At the optB88-vdW//rev-vdW-DF2 level, the reaction Ru(C6H6)(chd)* → Ru(cyclo[CCHCHCHCHCH])(chd)* + H* on Al-terminated RuAl(100) precovered with 22.3 Ru per nm² (1.61 nm² cell, chd: 1,3-cyclohexadiene) (remark: the same calculation in rev-vdW-DF2 missed its lab check on clean surfaces' barriers; the barrier may be far too high, as the path may not begin at the reactant's lowest pose; the program warned about an electronic state; the search may have missed a lower arrangement of the layer; a lower path, on which other bonds change too, may exist; the barrier may be too low, as DFT didn't follow the whole path; it binds differently on the clean surface) shows an E_TS(covered) − E_TS(clean), both relative to the gas phase of -5.03 eV. At the optB86b-vdW level, a parallel MoSi2N4 bilayer with the top layer sliding from AbBcBbA BcCaCcB to AbBcBbA CaAbAaC stacking (biaxially strained by +4%, stacking written from the bottom layer up, anion sites capitalized) (remark: not checked against measurements) shows a cell parameter a (kept at the isolated-layer value, including the applied strain) of 3.019 Å, a change in the electrostatic potential step (top vacuum minus bottom vacuum) of -431.4 mV, a switchable 2D polarization (half the absolute change in out-of-plane dipole moment per unit area) of 1.910 pC/m, a peak interlayer shear stress τ_max of 594 MPa, a C11 component of the monolayer's 2D stiffness tensor of 415.0 N/m and a C12 component of the monolayer's 2D stiffness tensor of 89.9 N/m. At the r2SCAN ΔSCF level, an added Si atom (bonded to 8 Mo at 2.47 to 3.05 Å; 0.4 Å into the electrode from the electrode's outer plane) at Si on Mo's site (0.4 Å into the electrode from the electrode's outer plane) in a stack of monoclinic HfO2(010) sandwiched between Mo(110) electrodes with 5.6 additional O atoms/nm² (remark: atoms' shifts narrowly missed their lab check; one small model of the interface; includes a wider rearrangement of the stack) shows a Fermi-level-referenced Si 2p binding energy (calibrated with one measured line) of 99.15 eV. According to LAK on r2SCAN geometries, an O atom (bonded to 2 In and 1 Zn at 1.93 to 2.11 Å) in amorphous indium zinc oxide with an atomic In:Zn ratio of 5:1 (quenched sample no. 7, free of defects) (remark: such values missed their lab check; a learned potential made the glass) has a ¹⁷O C_Q of 5.33 MHz. At the r2SCAN level, the copper–calcium complex (Cu_i–Ca_Hf) in monoclinic HfO2 (No. 14) (charge +1, atom: Cu with 4 O at 1.82 to 1.85 Å, 1 Ca at 2.56 Å and 1 Hf at 2.59 Å, part of the defect) shows a ground-state q_Bader(Cu) of 1.15 e. According to DD-r2SCAN, the zinc–silicon complex (Zn_In–Si_In) in bixbyite In2O3 (No. 206) (most favourable atomic arrangement for each defect charge) (remark: not checked against measurements) has a P_min (q = 0), lowest principal value of the elastic dipole tensor P_ij (P > 0 for expansion) of -17.7 eV, a P_2 (q = 0), elastic dipole tensor eigenvalue with P_1 ≤ P_2 ≤ P_3 (positive for expansion) of -12.6 eV and a largest eigenvalue of the defect force-dipole tensor at charge 0 (positive when the defect expands the lattice) of -9.3 eV. At the r2SCAN ΔSCF on r2SCAN+rVV10 geometries level, a surface Si atom (bonded to 2 Si and 3 Ti, and to S of the adsorbate; 0.1 Å below the adsorbate-free surface's top heavy atom) beside reacted SOCl2 (split into S (on Si and Ti), O (on Si and Ti) and 2 × Cl (on Ti)) on clean C54-TiSi2(001) slab (at a coverage of 0.64/nm²) (remark: its lab check passed, but had no case like this; the thin slab distorts; the surface is metastable, as it has a lower form; other products may be lower) shows a Si 2p3/2 core-level binding energy relative to E_F (calibrated against one experimental peak) of 99.66 eV, a Si 2p3/2 core-level shift with respect to the substrate line of 0.68 eV, an initial-state Si 2p3/2 chemical shift referenced to the substrate signal of 0.71 eV and a final-state relaxation term in BE(Si 2p3/2) − BE(substrate Si 2p3/2) of -0.03 eV. At the r2SCAN level, bismuth incorporated on the lanthanum sublattice (Bi_La) in A-La2O3 (charge state -2) (remark: such values missed their lab check; metastable, as the same atoms form a lower defect) shows a mean initial-state O 1s binding energy shift of 2 atoms at 2.3 Å from the defect centre, relative to the pristine crystal of -0.08 eV, an initial-state O 1s ΔBE referenced to the defect-free host (1 atom, distance to defect center 2.5 Å, algebraic minimum over 2 nonequivalent sites at that distance) of -0.08 eV, an O 1s BE shift vs. defect-free bulk in the initial-state approximation (single atom 2.5 Å from the defect centre, higher-valued of 2 environments at this distance) of 0.23 eV, an O 1s binding energy shift relative to defect-free bulk in the initial-state approximation (single atom 3.4 Å from the defect centre) of -0.59 eV, a mean initial-state O 1s binding energy shift of 2 atoms at 3.7 Å from the defect centre, relative to the pristine crystal of -0.47 eV and a mean initial-state O 1s binding energy shift of 2 atoms at 3.9 Å from the defect centre, relative to the pristine crystal of -0.15 eV. According to r2SCAN, an O vacancy holding two H (charge 0) in amorphous indium zinc oxide with an atomic In:Zn ratio of 1:5 (remark: not checked against measurements; a learned potential made the glass; with the core hole its sign may differ) has a defect-induced change in the average initial-state 1s binding energy of the same oxygen atoms within 4 Å of the defect (mean across 6 sites) of 0.00 eV, a defect-induced change in the average initial-state 1s binding energy of the same oxygen atoms within 4 Å of the defect (minimum across 6 sites) of -0.05 eV, an initial-state O 1s BE shift (avg. over O within 4 Å of the defect vs. same atoms without it, max. of 6 sites) of 0.03 eV and a site-to-site 1σ variation in the initial-state O 1s CLS for 6 sites, each an average over O within 4 Å of the defect, relative to the same atoms without the defect of 0.03 eV. According to PBE0-D3(BJ) on r2SCAN+rVV10 geometries, the reaction Al-O + CH3OH → Al-OCH3 + H-O of one molecule with one Al-O bond in amorphous-phase LaAlO3 (at one 1.78 Å bond picked for a low transition state and for a low product, with the attacked Al bonded to 4 O, and the leaving O to 3 Al and 1 La at angles of 91°, 92° and 175° to the bond) (remark: not checked against measurements; a learned potential made the glass; the search is unsure in glasses with a metal) has an encounter complex energy relative to the infinitely separated molecule and glass of 0.02 eV. According to HSE06, the zirconium–tin complex (Zr_Si–Sn_Si) in α-quartz O2Si (No. 154) (charge +1, spin 1/2, about C1 symmetry, nucleus: O with 1 Si at 1.61 Å and 1 Zr at 1.89 Å, 2.55 Å from the atom with the most spin) has an oxygen-17 hyperfine interaction tensor eigenvalue closest to zero of -0.11 MHz, an intermediate-magnitude principal value of the ¹⁷O hyperfine tensor of 0.26 MHz, a largest-magnitude principal value of the ¹⁷O hyperfine tensor of -18.1 MHz and a core spin-polarisation contribution to A_iso(¹⁷O) of 4.76 MHz. At the HSE06 ΔSCF on r2SCAN+rVV10 geometries level, a C atom (in C2H6AlO; bonded to 3 H and C) of the adsorbed product of the step O-AlEt2* + H2O → O-AlEt(OH)* + C2H6 (earlier: AlEt3 monomer binds at O-H and loses Et as C2H6) on amorphous Ta2O5 surface at a coverage of 4.7 OH per nm² (at a coverage of 0.79/nm²) (remark: not checked against measurements; one small patch, and a learned potential made the glass; the surface is metastable, as it has a lower form; the product may have lower forms) shows a ΔBE(C 1s) vs. C bonded to 3 H and C in AlEt3(g) of -1.22 eV. At the r2SCAN+rVV10 level, a single Pb adatom on the W(100) surface (remark: the program warned about an electronic state; the slab's magnetism may be an artefact) shows a minimum adatom–W distance at the TS of the lowest-barrier hop of 2.84 Å, an adatom z coordinate at the saddle point of the easiest hop, with the clean surface's topmost atom at z = 0 of 2.22 Å, a q_Bader at the saddle point of the easiest hop of -0.08 e and a magnitude of the adatom's Hirshfeld spin moment at the transition state of the lowest-barrier hop of 0.00 Bohr magnetons. At the PBEsol on HSE06 geometries level, vanadium incorporated on the zirconium sublattice in monoclinic O2Zr (charge +2, spin 1/2, about C1 symmetry, nucleus: O with 3 Zr at 2.05 to 2.16 Å, 2.61 Å from the atom with the most spin) (remark: a lower, rearranged state exists) shows a Fermi contact hyperfine coupling a_iso of ¹⁷O of -8.86 MHz, an A_dip(¹⁷O) (A∥ = A_iso + 2A_dip) of -19.6 MHz, a ¹⁷O C_Q of -1.55 MHz and a Voronoi spin population of the atom of 0.127 electrons. At the PBE0-D3(BJ)/SMD//B3LYP-D4 level, aq. ClO⁻ oxidation of GeH3-SiH3 (Ge-Si bond, cluster model for SiGe) (3 extra explicit waters, c(etchant) = 1 mol/L, oxidation in one step) (remark: this method missed its lab check; only the oxidant's O transfer was searched, and its Cl transfer may be much faster; ωB97M-V's barriers for Ge and SiGe are far above those from measured etch rates) shows a maximum Gibbs energy rise from the reactants or any minimum to a later transition state at 25 °C of 54.0 kJ/mol and a log10 k (Eyring, per bond, k in s⁻¹, 25 °C, 1 M etchant) of 3.3. According to LAK on r2SCAN geometries, a Zn atom (neighbours O at 1.95, 1.96 and 1.97 Å; H at 1.85 Å; nearest metal Zn at 3.09 Å; 1.85 Å from the defect) at an O vacancy holding one H (charge +1; as H on metal; the missing O was bonded to 1 In, 1 Ga and 2 Zn; nearest metals In at 2.0 Å, Zn at 2.1 Å, Zn at 2.3 Å, Ga at 2.5 Å and In at 3.6 Å) in amorphous InGaZnO_x (In/Ga/Zn molar ratio 3/2/1) (remark: such values missed their lab check; a learned potential made the glass; includes a lasting rearrangement of the glass; the sign means little, as η is near 1) has a ⁶⁷Zn NMR quadrupolar coupling parameter C_Q of 24.7 MHz and a quadrupole asymmetry parameter η of 0.91.